Relaxed structures from a DFT study of interstitial H near the interface of nitrided SiO2 on 4H-SiC(11-20)

They can include metastable forms and reference structures, such as a clean host or a free molecule. Learned potentials proposed many of the starting structures, and made any amorphous part.

A periodic cell (C68H5N12O60Si107, charge +1), relaxed in r2SCAN:
252
Lattice="10.6618 0 0 0 10.0772 0 0.2082 1.0451 27.3764" pbc="T T T"
Si 2.633 0.175 0.596
C 2.724 2.136 0.562
Si 0.949 2.887 0.633
Si 8.014 0.405 0.726
Si 9.951 5.392 0.68
Si 6.196 7.822 0.708
C 6.301 9.695 0.701
Si 6.268 2.859 0.78
Si 4.587 5.292 0.775
Si 0.932 7.848 0.77
N 7.853 2.156 0.91
N 0.875 4.649 0.855
N 6.211 4.612 0.898
N 4.622 7.044 0.908
N 10.007 7.142 0.901
N 1.003 9.611 0.852
C 0.041 2.134 2.134
C 8.933 4.674 2.125
C 3.617 9.665 2.129
Si 0.073 0.246 2.168
Si 5.374 0.27 2.197
C 5.347 2.153 2.245
Si 3.582 2.751 2.199
Si 8.911 2.784 2.173
C 3.581 4.648 2.221
Si 1.819 5.28 2.201
Si 7.163 5.291 2.195
C 1.872 7.16 2.222
C 7.202 7.178 2.154
Si 3.643 7.76 2.206
Si 8.977 7.806 2.179
C 8.96 9.707 2.159
Si 2.718 0.225 3.708
Si 8.067 0.255 3.731
C 2.693 2.125 3.729
Si 0.917 2.759 3.719
Si 9.82 5.29 3.723
Si 6.296 7.806 3.729
C 0.937 9.694 3.742
C 6.284 9.698 3.729
C 8.063 2.158 3.752
Si 6.27 2.774 3.76
C 0.933 4.652 3.75
C 6.283 4.668 3.761
Si 4.493 5.281 3.76
C 4.515 7.182 3.768
C 9.828 7.191 3.751
Si 0.955 7.801 3.752
Si 0.058 0.247 5.279
Si 5.392 0.246 5.268
C 0.049 2.141 5.278
C 5.38 2.142 5.291
Si 3.599 2.758 5.272
Si 8.938 2.769 5.286
C 3.602 4.648 5.295
C 8.937 4.658 5.276
Si 1.824 5.281 5.282
Si 7.162 5.291 5.286
C 1.839 7.178 5.29
C 7.173 7.185 5.278
Si 3.617 7.804 5.287
Si 8.947 7.808 5.282
C 3.612 9.693 5.267
C 8.943 9.696 5.279
C 2.715 2.141 6.824
C 8.047 2.145 6.832
Si 0.939 2.765 6.814
Si 6.269 2.768 6.819
C 0.94 4.653 6.828
C 6.272 4.657 6.83
Si 4.495 5.285 6.823
Si 9.828 5.288 6.813
C 4.502 7.181 6.831
C 9.834 7.182 6.824
Si 0.948 7.805 6.817
Si 6.278 7.807 6.808
C 0.946 9.694 6.829
C 6.276 9.695 6.814
Si 2.72 10.324 6.81
Si 8.053 10.328 6.814
C 7.169 7.183 8.349
Si 5.387 10.327 8.344
C 5.38 2.144 8.359
C 10.713 2.142 8.363
Si 3.604 2.765 8.36
Si 8.936 2.766 8.364
C 3.604 4.655 8.371
C 8.937 4.655 8.362
Si 1.828 5.287 8.355
Si 7.163 5.29 8.354
C 1.838 7.181 8.357
Si 3.612 7.807 8.358
Si 8.945 7.806 8.351
C 3.609 9.697 8.362
C 8.943 9.695 8.361
Si 10.719 10.325 8.365
C 2.711 2.143 9.919
C 8.043 2.143 9.914
Si 0.93 2.762 9.9
Si 6.267 2.769 9.886
C 0.938 4.651 9.902
C 6.271 4.658 9.902
Si 4.499 5.29 9.892
Si 9.823 5.284 9.894
C 4.508 7.185 9.907
C 9.838 7.179 9.891
Si 0.953 7.805 9.883
Si 6.287 7.809 9.878
C 0.947 9.694 9.924
C 6.278 9.696 9.881
Si 2.722 10.324 9.902
Si 8.057 10.326 9.894
C 10.705 2.139 11.447
C 5.381 2.154 11.427
Si 3.596 2.763 11.449
Si 1.824 5.284 11.423
Si 7.16 5.295 11.425
C 1.847 7.186 11.417
C 7.179 7.189 11.415
Si 3.625 7.814 11.435
Si 8.966 7.809 11.42
C 8.942 9.7 11.443
Si 5.401 10.328 11.407
Si 8.919 2.752 11.46
C 8.928 4.647 11.451
C 3.608 4.658 11.456
C 3.611 9.707 11.459
Si 10.718 10.318 11.47
Si 4.523 5.323 12.931
C 6.298 9.696 12.948
C 8.019 2.133 13.046
C 2.661 2.155 13.044
Si 0.876 2.72 13.017
Si 6.254 2.769 12.974
C 0.933 4.629 12.982
C 6.269 4.665 13.016
Si 9.832 5.294 12.962
C 4.554 7.184 13.011
C 9.886 7.18 12.963
Si 0.985 7.81 12.96
Si 6.328 7.808 12.967
Si 2.708 10.333 13.005
Si 8.077 10.305 13.008
C 0.951 9.691 13.082
N 2.005 7.121 14.238
N 10.572 2.014 14.337
N 5.232 2.131 14.265
N 7.319 7.147 14.276
N 3.51 4.644 14.38
Si 1.784 5.418 14.41
Si 8.933 7.831 14.442
N 9.011 9.589 14.352
Si 5.37 10.438 14.375
Si 3.64 2.772 14.476
Si 8.984 2.769 14.547
Si 7.24 5.392 14.464
Si 3.589 7.829 14.474
C 3.659 9.688 14.492
C 8.988 4.676 14.554
Si 10.599 10.335 14.576
H 3.959 4.965 15.254
H 3.15 10.031 15.403
O 6.376 10.111 15.58
O 0.889 5.175 15.75
H 8.403 2.277 15.815
O 6.418 4.941 15.79
O 9.626 7.122 15.758
Si 9.938 5.513 15.942
O 4.173 7.25 15.882
O 3.144 2.507 16.009
O 0.451 9.895 16.084
O 4.167 4.645 17.078
Si 5.759 5.035 17.249
Si 6.389 9.994 17.165
Si 3.329 3.293 17.444
O 9.496 5.058 17.423
Si 4.614 7.573 17.418
O 5.106 9.099 17.565
O 7.756 9.309 17.607
Si 0.53 9.97 17.725
O 6.379 1.39 17.776
O 5.818 6.549 17.78
O 0.385 1.446 18.115
O 1.893 3.572 18.081
O 6.417 3.974 18.249
O 1.958 9.443 18.275
O 3.386 7.317 18.427
O 4.222 2.511 18.54
O 10.073 9.139 18.564
Si 5.836 2.542 18.738
Si 0.927 2.656 19.022
Si 9.849 5.021 19.007
Si 8.523 9.268 19.027
O 0.414 6.04 19.312
Si 2.741 8.493 19.34
O 10.301 3.531 19.437
O 7.881 8.01 19.807
O 8.596 5.484 19.926
O 8.267 10.582 19.946
O 3.973 9.257 20.047
O 6.318 2.318 20.237
O 1.8 2.155 20.275
O 1.78 7.896 20.495
Si 0.651 6.778 20.745
Si 8.422 6.859 20.794
Si 7.214 1.187 20.984
O 9.895 7.399 21.235
Si 4.564 9.75 21.471
O 6.147 10.127 21.453
Si 2.348 1.819 21.748
O 3.739 1.015 21.792
O 1.03 5.694 21.889
O 8.059 1.946 22.135
O 7.455 6.624 22.051
O 1.177 0.958 22.47
O 4.299 8.57 22.539
O 2.664 3.146 22.623
O 9.686 4.099 22.638
O 7.005 4.209 22.941
Si 8.329 3.269 23.047
Si 0.181 5.14 23.163
Si 6.834 5.783 23.309
O 5.298 6.295 23.568
Si 4.939 7.874 23.85
O 10.174 6.35 23.968
O 6.392 8.527 24.055
Si 1.025 10.834 24.07
Si 2.326 3.381 24.191
O 1.215 4.535 24.235
O 10.137 10.713 24.437
O 1.916 9.58 24.521
O 8.591 2.786 24.576
O 7.688 5.971 24.681
O 1.653 2.051 24.816
O 8.886 8.252 25.041
O 7.563 10.521 25.014
O 3.61 3.741 25.085
Si 9.097 6.653 25.115
O 4.011 8.219 25.142
Si 8.899 1.328 25.197
Si 7.433 8.931 25.195
Si 2.853 9.171 25.772
Si 4.046 3.996 26.616
O 9.541 6.123 26.58
O 6.91 8.399 26.623
O 3.393 10.492 26.615
O 9.174 1.314 26.784
O 5.599 3.478 26.83
H 0.41 3.62 26.778
O 4.112 5.624 26.844
O 1.887 8.37 26.797
H 5.971 11.087 27.186

A periodic cell (C68H5N12O60Si107, net moment 1 μB), relaxed in r2SCAN:
252
Lattice="10.6618 0 0 0 10.0772 0 0.2082 1.0451 27.3764" pbc="T T T"
Si 2.632 0.17 0.598
C 2.721 2.131 0.56
Si 0.946 2.881 0.634
Si 8.014 0.401 0.726
Si 9.948 5.386 0.681
Si 6.194 7.816 0.711
C 6.3 9.69 0.701
Si 6.265 2.853 0.781
Si 4.585 5.286 0.776
Si 0.932 7.842 0.771
N 1.002 9.605 0.85
N 7.85 2.151 0.908
N 0.873 4.643 0.851
N 6.209 4.606 0.896
N 4.62 7.038 0.906
N 10.007 7.137 0.899
C 0.038 2.128 2.131
C 8.931 4.668 2.123
C 3.615 9.659 2.127
Si 0.072 0.239 2.17
Si 5.373 0.264 2.199
C 5.345 2.147 2.244
Si 3.58 2.745 2.2
Si 8.909 2.777 2.175
C 3.58 4.642 2.218
Si 1.816 5.273 2.202
Si 7.161 5.285 2.196
C 1.871 7.154 2.22
C 7.201 7.172 2.152
Si 3.642 7.753 2.208
Si 8.976 7.799 2.18
C 8.959 9.701 2.156
Si 2.716 0.218 3.71
Si 8.066 0.248 3.734
C 2.691 2.118 3.726
C 8.061 2.151 3.749
Si 0.915 2.752 3.721
C 0.931 4.645 3.747
Si 9.818 5.283 3.725
C 9.827 7.184 3.749
Si 6.295 7.798 3.732
C 0.935 9.687 3.74
C 6.283 9.691 3.728
Si 6.268 2.767 3.762
C 6.282 4.661 3.758
Si 4.491 5.274 3.761
C 4.514 7.175 3.766
Si 0.954 7.794 3.754
Si 0.057 0.239 5.282
Si 5.391 0.239 5.272
C 0.047 2.133 5.275
C 5.378 2.134 5.288
Si 3.596 2.75 5.274
Si 8.935 2.761 5.288
C 3.601 4.64 5.289
C 8.936 4.651 5.273
Si 1.823 5.272 5.284
Si 7.161 5.283 5.289
C 1.838 7.17 5.288
C 7.172 7.177 5.276
Si 3.617 7.796 5.29
Si 8.946 7.8 5.285
C 3.611 9.685 5.264
C 8.942 9.688 5.277
C 2.713 2.132 6.82
C 8.045 2.137 6.828
Si 0.937 2.756 6.817
Si 6.267 2.76 6.823
C 0.938 4.645 6.823
C 6.271 4.649 6.826
Si 4.493 5.276 6.825
Si 9.827 5.279 6.816
C 4.5 7.172 6.828
C 9.833 7.174 6.821
Si 0.947 7.796 6.821
Si 6.277 7.798 6.813
C 0.944 9.685 6.826
C 6.274 9.687 6.812
Si 2.719 10.316 6.814
Si 8.052 10.319 6.818
C 7.168 7.174 8.347
Si 5.385 10.319 8.349
C 5.378 2.136 8.355
C 10.711 2.132 8.358
Si 3.601 2.758 8.364
Si 8.934 2.757 8.367
C 3.603 4.646 8.361
C 8.936 4.646 8.357
Si 1.827 5.276 8.358
Si 7.161 5.28 8.359
C 1.836 7.171 8.354
Si 3.612 7.797 8.365
Si 8.944 7.796 8.355
C 3.607 9.687 8.359
C 8.942 9.685 8.358
Si 10.718 10.315 8.37
C 2.71 2.133 9.912
C 8.041 2.134 9.909
Si 0.93 2.751 9.902
Si 6.264 2.761 9.891
C 0.936 4.641 9.895
C 6.271 4.65 9.897
Si 4.496 5.279 9.896
Si 9.821 5.273 9.899
C 4.507 7.176 9.903
C 9.837 7.168 9.888
Si 0.953 7.792 9.891
Si 6.284 7.799 9.884
C 0.945 9.682 9.922
C 6.276 9.687 9.88
Si 2.721 10.314 9.908
Si 8.054 10.316 9.899
C 5.38 2.146 11.422
C 10.702 2.126 11.44
C 8.922 4.638 11.445
C 3.616 4.655 11.434
Si 1.83 5.265 11.426
Si 7.149 5.284 11.436
C 1.847 7.172 11.414
C 7.176 7.18 11.414
Si 3.628 7.797 11.448
Si 8.963 7.797 11.424
C 8.939 9.689 11.441
Si 5.397 10.321 11.412
Si 8.918 2.743 11.461
Si 3.591 2.762 11.456
C 3.61 9.694 11.455
Si 10.717 10.306 11.476
C 2.665 2.142 13.039
C 8.017 2.123 13.04
Si 0.889 2.718 13.009
Si 6.249 2.768 12.979
C 0.928 4.622 12.972
C 6.263 4.658 13.015
Si 4.479 5.287 12.996
Si 9.841 5.28 12.958
C 4.55 7.17 13.015
C 9.886 7.167 12.956
Si 0.993 7.785 12.972
Si 6.316 7.795 12.973
C 6.292 9.69 12.952
Si 2.705 10.334 13.005
Si 8.07 10.295 13.011
C 0.95 9.674 13.079
N 2.012 7.1 14.238
N 10.573 2.002 14.324
N 5.223 2.139 14.257
N 3.49 4.622 14.311
N 7.319 7.136 14.272
N 9.01 9.576 14.349
Si 1.879 5.363 14.406
Si 8.932 7.814 14.434
Si 5.348 10.453 14.373
Si 8.988 2.761 14.537
Si 3.642 2.87 14.47
C 8.993 4.663 14.545
Si 7.237 5.377 14.464
Si 3.588 7.819 14.481
C 3.65 9.684 14.483
Si 10.6 10.327 14.566
H 3.139 10.039 15.389
O 6.354 10.115 15.581
O 0.911 5.133 15.718
O 9.63 7.1 15.745
H 8.409 2.265 15.804
O 6.453 4.929 15.806
Si 9.974 5.491 15.917
O 4.179 7.321 15.912
O 3.144 2.52 15.999
O 0.448 9.902 16.085
H 1.25 7.34 17.014
O 4.149 4.682 17.132
Si 5.733 5.049 17.23
Si 6.406 10.018 17.163
Si 3.333 3.317 17.417
O 9.543 5.05 17.414
Si 4.641 7.601 17.433
O 5.147 9.123 17.626
O 7.787 9.34 17.588
Si 0.539 9.976 17.72
O 6.421 1.416 17.772
O 5.839 6.565 17.768
O 0.373 1.45 18.121
O 1.899 3.573 18.086
O 6.405 4.001 18.252
O 1.974 9.485 18.293
O 4.223 2.499 18.509
O 3.431 7.353 18.474
O 10.091 9.143 18.578
Si 5.831 2.564 18.715
Si 0.939 2.657 19.016
Si 9.876 5.021 18.996
Si 8.535 9.281 19.013
O 0.438 6.04 19.325
Si 2.753 8.529 19.351
O 10.322 3.537 19.457
O 7.892 8.022 19.794
O 8.618 5.491 19.912
O 8.27 10.587 19.947
O 3.958 9.323 20.073
O 6.308 2.326 20.224
O 1.812 2.142 20.272
O 1.786 7.922 20.502
Si 0.664 6.795 20.745
Si 8.434 6.866 20.772
Si 7.214 1.207 20.967
O 9.902 7.405 21.234
Si 4.569 9.787 21.489
O 6.154 10.153 21.473
Si 2.349 1.83 21.749
O 3.75 1.046 21.854
O 1.047 5.723 21.905
O 7.465 6.631 22.034
O 8.068 1.968 22.118
O 1.177 0.964 22.471
O 4.306 8.589 22.542
O 2.634 3.169 22.621
O 9.694 4.12 22.645
O 7.012 4.221 22.937
Si 8.337 3.282 23.036
Si 0.19 5.162 23.166
Si 6.843 5.798 23.292
O 5.305 6.306 23.556
Si 4.943 7.882 23.844
O 10.182 6.372 23.974
O 6.396 8.532 24.057
Si 1.024 10.839 24.068
Si 2.315 3.392 24.192
O 1.211 4.552 24.252
O 10.135 10.715 24.436
O 1.914 9.585 24.523
O 8.594 2.79 24.567
O 7.692 5.987 24.669
O 1.645 2.059 24.816
O 7.561 10.527 25.013
O 3.606 3.739 25.084
Si 9.099 6.663 25.116
O 4.011 8.22 25.138
O 8.889 8.263 25.052
Si 8.898 1.335 25.192
Si 7.433 8.938 25.198
Si 2.852 9.17 25.77
Si 4.043 3.991 26.616
O 9.536 6.123 26.579
O 6.905 8.4 26.622
O 3.394 10.49 26.614
O 9.171 1.318 26.779
O 5.596 3.473 26.828
H 0.409 3.615 26.777
O 4.111 5.62 26.842
O 1.887 8.367 26.794
H 5.969 11.081 27.187

A periodic cell (C68H5N12O60Si107, net moment 1 μB), relaxed in r2SCAN:
252
Lattice="10.6618 0 0 0 10.0772 0 0.2082 1.0451 27.3764" pbc="T T T"
Si 2.652 0.185 0.597
C 2.748 2.141 0.558
Si 0.975 2.89 0.63
Si 8.042 0.405 0.727
Si 9.979 5.396 0.671
Si 6.232 7.815 0.71
C 6.332 9.689 0.698
Si 6.293 2.858 0.77
N 0.905 4.653 0.843
Si 4.619 5.291 0.764
Si 0.946 7.857 0.776
N 7.88 2.156 0.905
N 6.242 4.609 0.889
N 4.655 7.043 0.897
N 10.027 7.145 0.899
N 1.025 9.618 0.855
C 0.071 2.136 2.128
C 8.966 4.673 2.113
C 3.647 9.665 2.118
Si 0.102 0.249 2.173
Si 5.406 0.266 2.193
C 5.379 2.15 2.237
Si 3.614 2.751 2.194
Si 8.941 2.783 2.168
C 3.616 4.648 2.209
Si 1.852 5.28 2.191
Si 7.196 5.287 2.189
C 1.905 7.161 2.208
C 7.235 7.174 2.153
Si 3.677 7.758 2.195
Si 9.005 7.804 2.181
C 8.991 9.706 2.155
Si 2.755 0.222 3.704
Si 8.103 0.252 3.731
C 2.731 2.122 3.72
C 8.1 2.154 3.745
Si 0.955 2.757 3.715
C 0.973 4.649 3.737
Si 4.532 5.278 3.75
Si 9.859 5.286 3.715
C 9.868 7.187 3.742
Si 0.994 7.798 3.747
Si 6.333 7.801 3.727
C 0.974 9.691 3.736
C 6.321 9.694 3.722
Si 6.307 2.769 3.755
C 6.322 4.662 3.751
C 4.552 7.179 3.754
Si 0.102 0.241 5.278
Si 5.435 0.24 5.267
C 0.092 2.135 5.269
C 5.423 2.135 5.283
Si 3.642 2.752 5.267
Si 8.98 2.762 5.281
C 3.647 4.641 5.28
C 8.981 4.652 5.263
Si 1.87 5.274 5.272
Si 7.207 5.284 5.28
C 1.884 7.171 5.276
C 7.217 7.178 5.267
Si 3.662 7.798 5.279
Si 8.991 7.801 5.277
C 3.655 9.687 5.257
C 8.986 9.69 5.271
C 2.764 2.132 6.814
C 8.095 2.136 6.822
Si 0.988 2.755 6.808
Si 6.318 2.759 6.817
C 0.99 4.644 6.81
C 6.323 4.648 6.819
Si 4.546 5.275 6.813
Si 9.879 5.279 6.802
C 4.553 7.171 6.814
C 9.885 7.173 6.809
Si 0.999 7.796 6.81
Si 6.329 7.798 6.804
C 0.995 9.684 6.819
C 6.324 9.686 6.806
Si 2.77 10.315 6.808
Si 8.102 10.319 6.812
C 8.994 4.642 8.343
Si 1.886 5.274 8.341
C 1.895 7.169 8.337
C 7.226 7.171 8.335
Si 3.67 7.795 8.35
Si 9.002 7.794 8.343
C 8.997 9.683 8.349
Si 5.441 10.316 8.344
C 0.105 2.129 8.35
C 5.434 2.133 8.351
Si 3.658 2.754 8.356
Si 8.99 2.754 8.358
C 3.662 4.643 8.351
Si 7.22 5.277 8.35
C 3.663 9.684 8.351
Si 0.112 10.313 8.364
C 2.772 2.128 9.905
C 8.102 2.128 9.902
Si 0.992 2.746 9.891
Si 6.326 2.756 9.886
C 1.001 4.635 9.875
C 6.337 4.645 9.893
Si 4.563 5.274 9.882
Si 9.886 5.268 9.878
C 4.573 7.171 9.883
C 9.902 7.164 9.87
Si 1.017 7.789 9.874
Si 6.349 7.793 9.873
C 1.006 9.678 9.914
C 6.337 9.682 9.874
Si 2.783 10.309 9.902
Si 8.115 10.312 9.891
C 0.105 2.118 11.43
C 5.448 2.139 11.421
Si 3.659 2.752 11.447
C 3.692 4.645 11.423
C 8.995 4.63 11.423
Si 1.906 5.26 11.396
Si 7.225 5.276 11.431
C 1.92 7.167 11.39
C 7.249 7.172 11.399
Si 3.701 7.79 11.426
Si 9.035 7.791 11.407
C 3.676 9.686 11.448
C 9.004 9.682 11.431
Si 5.463 10.314 11.411
Si 8.983 2.736 11.451
Si 0.119 10.299 11.47
C 1.015 4.609 12.932
Si 9.929 5.274 12.925
C 9.968 7.16 12.93
Si 1.072 7.782 12.949
C 2.735 2.127 13.028
C 8.085 2.112 13.033
Si 0.96 2.704 12.995
Si 6.316 2.754 12.984
C 6.348 4.646 13.029
Si 4.575 5.278 12.971
C 4.636 7.158 12.977
Si 6.4 7.787 12.959
C 6.362 9.681 12.95
Si 2.775 10.315 13.005
Si 8.138 10.286 13.002
C 1.018 9.666 13.078
N 2.105 7.091 14.198
N 10.646 1.992 14.313
N 5.284 2.121 14.259
N 3.595 4.611 14.304
Si 1.977 5.359 14.339
N 7.412 7.13 14.253
N 9.077 9.565 14.334
Si 3.686 7.786 14.45
Si 9.025 7.802 14.416
Si 5.419 10.434 14.378
Si 3.7 2.838 14.466
Si 9.068 2.76 14.518
C 9.097 4.654 14.495
Si 7.351 5.375 14.461
C 3.724 9.653 14.483
Si 10.659 10.318 14.571
H 3.212 9.996 15.393
O 6.4 10.101 15.606
O 1.071 5.114 15.668
O 9.758 7.089 15.71
H 8.486 2.288 15.796
O 4.33 7.17 15.814
O 6.663 4.981 15.883
Si 10.127 5.464 15.887
O 3.138 2.521 15.979
H 3.97 4.979 16.091
O 0.446 9.896 16.109
O 3.878 4.799 17.047
Si 6.283 9.969 17.189
Si 3.161 3.394 17.382
Si 4.678 7.42 17.377
Si 6.802 5.235 17.473
O 5.053 8.995 17.53
O 7.666 9.349 17.688
O 6.104 1.353 17.802
Si 0.477 9.943 17.752
O 8.385 5.416 17.862
O 5.959 6.554 17.851
O 1.684 3.576 17.99
O 0.281 1.403 18.18
O 6.341 3.938 18.272
O 3.374 7.21 18.309
O 1.903 9.386 18.29
O 4.034 2.682 18.558
O 10.001 9.13 18.596
Si 5.639 2.577 18.722
Si 0.695 2.745 18.953
Si 9.386 5.087 19.112
Si 8.457 9.274 19.081
O 9.975 3.583 19.171
O 10.664 6.096 19.224
Si 2.718 8.351 19.245
O 7.853 7.996 19.879
O 3.958 9.035 20.021
O 8.17 10.59 20
O 6.143 2.308 20.223
O 1.495 2.414 20.321
O 8.475 5.444 20.417
O 1.734 7.705 20.357
Si 0.489 6.744 20.65
Si 7.06 1.204 20.971
Si 8.371 6.965 21.006
O 9.878 7.513 21.317
Si 4.435 9.723 21.394
O 6.009 10.13 21.444
O 3.542 0.985 21.469
Si 2.222 1.88 21.652
O 0.844 5.589 21.739
O 7.864 1.967 22.154
O 7.42 6.853 22.288
O 1.111 1.001 22.447
O 2.72 3.098 22.607
O 4.181 8.655 22.585
O 9.678 3.923 22.656
O 6.995 4.319 22.943
Si 8.233 3.266 23.054
Si 10.773 5.058 23.089
Si 6.77 5.857 23.407
O 5.217 6.342 23.601
O 10.026 6.217 23.909
Si 4.86 7.928 23.858
Si 0.976 10.892 24.045
Si 2.336 3.402 24.149
O 1.254 4.587 24.123
O 6.304 8.58 24.102
O 10.085 10.776 24.403
O 1.86 9.64 24.519
O 8.448 2.796 24.6
O 1.603 2.11 24.791
O 7.577 5.98 24.818
O 8.861 8.223 24.96
O 7.544 10.507 25.044
O 3.604 3.748 25.077
Si 9.046 6.621 25.112
Si 8.851 1.352 25.198
O 3.939 8.236 25.155
Si 7.419 8.918 25.189
Si 2.802 9.214 25.76
Si 4.063 3.998 26.605
O 9.576 6.14 26.564
O 6.97 8.376 26.639
O 3.381 10.519 26.598
O 9.187 1.327 26.773
O 5.616 3.478 26.819
H 0.44 3.628 26.77
O 4.14 5.625 26.833
O 1.859 8.392 26.782
H 6.002 11.08 27.182
